Calculated properties

r2SCAN+rVV10 with HSE06 band edges gives H in an interstitial position (Hᵢ) in CaAgSbTe₃ (P2₁/m) a (+1/−1) defect level above the top of the valence band of 0.70 eV and a (+1/−1) defect level below the bottom of the conduction band of 0.52 eV.
r2SCAN with HSE06 band edges predicts that Pr on Pb's site in Pb3GeO5 (P21) (site 2a at 0.01 0.73 0.5) (remark: 4f levels left out) has a (+1/0) defect level above the top of the valence band of 3.27 eV and a (+1/0) defect level below the bottom of the conduction band of 0.03 eV.